Within LDA, a neutral missing Sr atom (v_Sr) in hexagonal Mg4 Sr1 Ti1 (P-6m2, hexagonal) (36-atom cell) is found to have a mean radial displacement of the defect's first coordination shell (positive outward) of -0.054 Å and a maximum change in position of a host atom of 0.319 Å. A neutral missing Cr atom (v_Cr) in AlB2-type chromium diboride (P6/mmm, hexagonal) (24-atom cell) was studied in PBEsol, where its mean radial displacement of the defect's first coordination shell (positive outward) equals -0.036 Å and its maximum change in position of a host atom equals 0.040 Å.